Computed values

amorphous In-Ga-Zn-O (In:Ga:Zn = 10:1:1), O atom (bonded to 4 In at 2.08 to 2.36 Å), pristine structure from quench run 5; r2SCAN with semicore states (remark: such values missed their lab check; a learned potential made the glass); ¹⁷O QCC (C_Q): 3.41 MHz
zinc-blende ZnS(110) at one H2S per top Zn, of which 1/3 have split into SH and H, C atom (in C6H18HfN3; bonded to 3 H and N; one of 6 alike) of the adsorbed product of the step S-H* + Hf(NMe2)4 → S-Hf(NMe2)3* + HNMe2, areal coverage of 0.82 per square nanometer; PBEsol ΔSCF on r2SCAN+rVV10 geometries (remark: not checked against measurements; the surface is metastable, as it has a lower form; the product may have lower forms); core-level C 1s binding-energy shift relative to C bonded to 3 H and N in gaseous Hf(NMe2)4, a mean over 8 such atoms: -0.69 eV
layered hexagonal AlN co-doped with 8.33 cat% Sr and 8.33 cat% Hf, held flat, fully relaxed, single Al40Sr4Hf4N48 SQS; DFT-LDA (remark: not checked against measurements); lattice constant a: 3.390 angstrom; unit-cell dimension along the c axis: 4.284 angstrom
the reaction Cu(cod)* → Cu(cyclo[CH2CH2CHCHCH2CHCHCH])* + H* on Al/Cu-terminated θ-CuAl2(101), cod: 1,5-cyclooctadiene; harmonic transition-state theory on RPBE//rev-vdW-DF2; log10 of the forward rate coefficient in s⁻¹ at 200 °C: 0.4; log10 of the forward rate coefficient in s⁻¹ at 300 °C: 2.4; log10 of the forward rate coefficient in s⁻¹ at 400 °C: 3.8; log10 of the backward rate constant in site⁻¹ s⁻¹ at 300 °C and unit coverages: 4.0